DFT results

## Y5IrPd4 (P4/mmm)
r2SCAN meta-GGA results
mean Bader basin volume (Y): 15.1 Å³
mean Bader basin volume (Ir): 27.9 Å³
mean Bader basin volume (Pd): 26.9 Å³